Calculated properties

Formula  Space group  Case  Method  Remark  Result
the reaction Ti(CH3)Cl3* + AlH3* → Ti(CH3)Cl2* + AlH3Cl* on Al-terminated γ-TiAl(110)  -  -  optB88-vdW//rev-vdW-DF2  this method puts whole depositions too far uphill; a bond is so stretched that an adsorbate may be little more than its pieces  surface reaction energy ΔE, each adsorbate in its own cell -0.13 eV
single gas-phase pair of neutral O and In atoms  -  lowest electronic state found, head-on collision, by centre-of-mass energy  scalar-relativistic MP2  not checked against measurements  minimum interatomic separation R<sub>min</sub> in a collision at 1 eV 1.469 Å; minimum interatomic separation R<sub>min</sub> in a collision at 3 eV 1.417 Å; minimum interatomic separation R<sub>min</sub> in a collision at 10 eV 1.300 Å; minimum interatomic separation R<sub>min</sub> in a collision at 30 eV 1.131 Å; minimum interatomic separation R<sub>min</sub> in a collision at 100 eV 0.892 Å; minimum interatomic separation R<sub>min</sub> in a collision at 300 eV 0.671 Å
second intermediate in the aqueous cleavage of the Si-N bond of Si(CH3)2(NH2)-NHSiH3 (a cluster model of SiCN) by HF with H3O⁺  -  3 further explicit waters, etchant at 1 mol/L, its parts already together, associative path; at this point: adduct  B3LYP-D4/C-PCM  -  Si-N bond distance (bond to the leaving group) 2.050 Å; Si-F bond length (entering group) 1.668 Å; ∠(new bond, bond to LG) 84 deg
monoclinic HfO<sub>2</sub>  P2<sub>1</sub>/c, no. 14  substitutional Si on the Hf site next to a N interstitial (Si<sub>Hf</sub>–N<sub>i</sub>), charge 0, spin 1/2, about C1 symmetry, nucleus: O with 1 Si at 1.85 Å and 3 Hf at 2.21 to 2.49 Å, 2.68 Å from the atom with the most spin  r²SCAN on HSE06 geometries  this charge is never the stable one  oxygen-17 quadrupole coupling constant (QCC) -3.04 MHz; Voronoi spin population of the atom 0.014 electrons
clean Si(001)-2×1  -  reaction C2H2(g) → C2H2* (addition to dangling bonds; one C atom bonds to each site) at neighbouring atoms of two dimers in one row (bare Si and bare Si), 2.36 nm² cell  RPBE//r²SCAN+rVV10  not checked against measurements  binding energy before reaction (negative if bound) -0.16 eV
H-passivated GaN(0001), except at the reaction site  -  reaction NH2* + H* → NH* + H2(g) (elimination from an adsorbed fragment; the group's H leaves with the other site's H) at two neighbouring top atoms (Ga-NH2 and Ga-H), H on three top atoms in four, 1.05 nm² cell  RPBE//r²SCAN+rVV10  not checked against measurements; the surface rearranged as it relaxed  ΔE<sub>rxn</sub> (separated products) 1.06 eV; ΔE<sub>rxn</sub> (adsorbed products, before desorption) 1.10 eV; product desorption energy -0.04 eV
SiO<sub>2</sub> on (001)-oriented Si  -  Si dangling bond (backed by three Si, a model of the Pb1 centre) near the interface, 0.6 Å into the Si from interface 2, total charge 0, reaction: Si• + H2 → Si-H + H  DFT-r2SCAN  one path at one site in one model; the end is hardly a minimum; the products have a lower arrangement; only H's modes are counted; the same calculation in HSE06 missed its lab check  ZPE correction to E<sub>a</sub>,fwd with ordinary hydrogen (protium) -0.132 eV; ZPE correction to E<sub>a</sub>,fwd with D in place of H -0.093 eV; ΔE<sub>ZPE</sub>,rev (H) -0.023 eV; change in reverse barrier height due to zero-point energy, D case -0.016 eV; zero-point vibrational energy (ZPVE) correction to the energy of reaction, with H -0.109 eV; reaction-energy shift from zero-point motion for ²H -0.077 eV
reaction Co(Me-amd)2* → Co(Me-amd)* + Me-amd* on Al/Co-terminated CoAl(110)  -  Me-amd: N,N'-dimethylacetamidinate  harmonic transition-state theory on RPBE//rev-vdW-DF2  DFT didn't follow the whole path  log10(k<sub>f</sub>/s⁻¹) at 200 °C 10.6; log10(k<sub>f</sub>/s⁻¹) at 300 °C 11.0; log10(k<sub>f</sub>/s⁻¹) at 400 °C 11.2; log10 of the backward rate constant in site⁻¹ s⁻¹ at 300 °C and unit coverages 4.0; log10 of the reactive uptake coefficient per gas-surface collision at T = 300 °C -8.1
gaseous Sn(NH2NH)Cl  -  -  ωB97X-D3(BJ)  -  electric dipole magnitude 3.20 D
delta3-MoN  -  -  rev-vdW-DF2  -  shortest Mo-Mo interatomic distance 2.669 Å; minimum Mo-N distance 2.131 Å; shortest N-N interatomic distance 2.863 Å
one Re atom on free-standing monolayer 1H-MoS2 with a 21.8° tilt boundary of pentagons and heptagons, with Mo-Mo bonds  -  where it lands, in a periodic sheet of 120 atoms  HSE06+rVV10 on r²SCAN+rVV10 geometries  the cell has a second, opposite boundary  E<sub>HOMO</sub> vs. vacuum level on the side with the atom -5.74 eV; absolute LUMO level on the vacuum scale, atom side -5.05 eV
substitutional Cl atom in the top layer of Mo(111)  -  Cl relaxes off the site  BEEF-vdW on rescaled rev-vdW-DF2 geometries  the same calculation in rev-vdW-DF2 missed its lab check on pure metals; run without spin, though it may be magnetic; metastable, as the impurity lies lower away from the site  E<sub>sub</sub> (Cl from HCl(g) − ½H<sub>2</sub>(g), Mo to Mo(s)) -1.09 eV; segregation energy relative to the equivalent site 5.2 Å below the surface (negative if this site is favored) -5.39 eV